MGGAC predicts that the V_Ge^0 defect in natisite-type GeNa2O5Ti (36 atoms/cell) has a net spin magnetic moment per cell of 4.001 μ_B and a maximum site-projected spin moment of 0.822 μ_B.

rVV10 predicts that the As_Ge defect in Ge2Mg6Sr in P4/mmm (sublattice concentration 1/8) has an average DOS within approximately ±0.4 eV of the Fermi level of 0.358 states/eV per atom.

HISS predicts that the Ag_Pt defect in PtRu2Sc3 in P-3m1 (sublattice concentration 1/6) has an average DOS within approximately ±0.4 eV of the Fermi level of 0.320 states/eV per atom.

PBEsol+SOC gives the Rh_Ta defect in orthorhombic lanthanum tantalate (25% Rh-doped) a net spin magnetic moment per cell of 1.975 μ_B, a maximum site-projected spin moment of 0.960 μ_B and a maximum magnitude of the site-projected orbital moment of 0.049 μ_B.